Computed values

crystal & symmetry & case & method & remark & result \\
\hline
KBi2 & Fd-3m & - & phonons alone in PBEsol, at 300 K, with spin-orbit coupling & - & phonon contribution to the electrical resistivity at 300 K, including spin-orbit effects 42.17 μΩ·cm; electron MFP at 300 K, SOC included 5.3 nm \\
Li2CrO4 (lithium chromate) & Pmn21 & - & r2SCAN & - & shear modulus G 17 GPa; modulus of elasticity in tension 43 GPa \\
Ge5Te6 & P-31c & temperature: 300 & Boltzmann equation in the hybrid HSE06 & k-mesh untested & κl,avg (HSE06, T = 300 K) 0.509 W/m·K; smallest principal value of the HSE06 BTE lattice thermal conductivity tensor at 300 K 0.46 W/m·K; ratio of maximum to minimum directional lattice thermal conductivity at 300 K from the Boltzmann transport equation with HSE06 1.15 \\
(0001) hafnium tin carbide MAX phase surface & - & - & r2SCAN & - & E_surf 1.91 J m-2 \\
Tl2CdSnTe4 & I-42m & gap: own, wavelength: 589, thickness: 500 & r2SCAN with independent particles and HSEsol's gap, at long wavelengths & - & index of refraction n(λ → ∞) at the independent-particle level 3.45; long-wavelength birefringence in the independent-particle approximation 0.156 \\
ScTi5N4 & C2/m & - & r2SCAN, harmonic & - & r2SCAN wavenumber of the lowest Γ-point optical phonon (negative when imaginary) 139 1/cm; max. phonon frequency at q = 0 (r2SCAN, without NAC) 668 1/cm; lowest wavenumber of the cell-doubling phonons calculated with r2SCAN (negative if imaginary) 48 1/cm; r2SCAN imaginary soft-mode frequency (most negative value, 0 if none) 0 1/cm; maximum phonon frequency (r2SCAN) 668 1/cm; mode-averaged phonon frequency ω_avg from the r2SCAN meta-GGA 374 1/cm \\
TmBiO3 & R3c & - & r2SCAN & - & bulk modulus B 59 GPa \\
α-mercury sulfide & - & temperature: 600, bands: hse06, doping: 20 & Boltzmann transport at a constant relaxation time (r2SCAN's bands fitted to HSE06's, with spin-orbit coupling) & - & n-type Seebeck coefficient S (CRTA, n = 10²⁰ cm⁻³, T = 600 K) -117 μV K⁻¹; transport effective mass of electrons for n = 10²⁰ cm⁻³ at 600 K 0.42 m₀; Fermi surface complexity factor at 600 K for an electron concentration of 10²⁰ cm⁻³ 1.2; peak thermoelectric power factor (PF) for electrons at 600 K with a constant relaxation time of 10 fs 9.2 μW/(cm K²); n-type PF_max (best axis, 600 K, τ = 10 fs) 11.4 μW/(cm K²); n-type power factor anisotropy at 600 K (best-axis peak over worst-axis value at the same doping) 1.5 \\
ordered Mg0.75Cd0.25Te & P-43m & - & r2SCAN+rVV10 & - & hydrostatic piezoelectric strain constant 0.0 pC/N; max. piezoelectric shear coefficient d_shear 7.22 pC/N; largest squared coupling factor of the thickness-shear mode 1.4 % \\
CaRhAs2 & Pnma & (100) surface & r2SCAN+rVV10 & - & E_surf 1.17 J m-2 \\
(1 0 5) YCo2B2 surface & I4/mmm & without spin polarization & r2SCAN & - & E_surf 2.30 J m-2 \\
TlSnI3 (thallium tin triiodide) & Cmcm & - & HSE06 & - & E_f -0.62 eV/atom \\
YSc2Te4 & C2/m & - & r2SCAN+rVV10 & - & bulk modulus B 48 GPa \\
Mn2Rh & Cmcm & - & r2SCAN, with independent particles & - & thin-film extinction coefficient (k) at λ = 193 nm 1.98; film refractive index at 193 nm 0.98; layer thickness d (OD = 3, λ = 193 nm) 57 nm \\
(2 1 0) ordered Mg0.75Hg0.25O surface & Pmn21 & - & r2SCAN & - & E_surf 1.16 J m-2 \\
CuCd2AlTe4 & I-4 & - & r2SCAN+rVV10 & - & crystallographic density Dx 5.61 g cm⁻³; energy relative to competing phases 3 meV per atom; energy of cohesion 3.02 eV/atom \\
L21 Ru2MnGa & - & - & time-dependent LDA & - & energy of the dominant peak in the electron energy-loss spectrum from time-dependent DFT 25.6 eV \\
Tl3AsO4 (thallium(I) arsenate) & P63 & - & G0W0 with the Bethe-Salpeter equation (from r2SCAN) & estimated for the indirect exciton, with the direct one at 4.10 eV & computed optical gap E_opt from G_0W_0 plus the Bethe-Salpeter equation 3.89 eV \\
Ga4GeSb2Se & I-42m & temperature: 300 & Boltzmann equation in PBEsol & - & phonon ⟨Γ/ω⟩ at 300 K (PBEsol, BTE) 1.00 %; relative contribution of phonon coherences to the lattice thermal conductivity at 300 K (BTE, PBEsol) 1.11 % \\
HfV2O7 & Pa-3 & - & HSE06 & - & computed minimum direct band gap 4.28 eV; crystallographic density Dx 3.74 g cm⁻³; energy relative to competing phases -81 meV per atom \\
Hf2NiAl3 & R-3m & - & r2SCAN & - & net spin moment 0.00 μB/atom \\
SrNdCrO4 & I4mm & - & HSE06 with independent particles, at long wavelengths & - & static birefringence Δn (HSE06, IPA) 0.046; zero-frequency refractive index n(0) from HSE06 bands in the IPA 2.03 \\
(1 0 0) Cu2TeS2 surface & C2/m & - & r2SCAN+rVV10 & - & E_surf 0.25 J m-2 \\
ZnInAsTe & R3m & - & Boltzmann equation in r2SCAN+rVV10 & - & r2SCAN BTE coherent share of κ_lat at 300 K 0.59 %; κL anisotropy (max/min) at 300 K from the r²SCAN phonon BTE 1.24; lowest directional κL at 300 K (r2SCAN, phonon BTE) 10.56 W/m·K; average frequency-normalised phonon linewidth at 300 K (Boltzmann transport, r2SCAN) 1.57 %; directionally averaged lattice thermal conductivity κL at 300 K from the r2SCAN phonon BTE 12.28 W/m·K \\
SmPtGe2 & Immm & - & r2SCAN & - & shear modulus G 63 GPa; modulus of elasticity in tension 161 GPa \\
Y2Zn2Te & P-6m2 & - & G0W0 from r2SCAN & - & excited-electron lifetime at 2 eV from one-shot GW 4.3 fs; λ_IMFP of electrons at an energy of 2 eV (G0W0) 1.8 nm; λ_IMFP of electrons at an energy of 5 eV (G0W0) 0.5 nm; inelastic lifetime τ of 2 eV holes in the G0W0 approximation 2.5 fs; G0W0 hole inelastic mean free path at 2 eV 1.44 nm \\
chalcopyrite MgSnAs2 & I-42d & - & r2SCAN+rVV10 & - & κL along the highest-κ direction at 300 K (r2SCAN, BTE) 13.43 W/m·K \\
FeVMoO7 & P-1 & - & Boltzmann equation in r2SCAN+U & without scattering by spins & ratio of κph along the most conductive direction to that along the least conductive (300 K, Boltzmann equation, r²SCAN+U) 1.73; lowest directional κL at 300 K (r2SCAN+U, phonon BTE) 1.12 W/m·K; mean phonon thermal conductivity κph at 300 K calculated using r2SCAN with a Hubbard U correction 1.50 W/m·K \\
Ag2HgSnTe3S & Cm & - & r2SCAN+rVV10 & - & highest conduction- or valence-band effective mass m* in any direction 1.52 m₀ \\
CaGe4O9 & C2 & - & HSE06 & - & computed minimum direct band gap 5.24 eV; computed SOC-corrected band gap 5.24 eV \\
Cu2ZnSiS4 & Pmn21 & (120) surface & r2SCAN+rVV10 & - & E_surf 0.50 J m-2 \\
Zr2SiN & P63/mmc & - & linear response in r2SCAN & - & total EPC strength 0.76 \\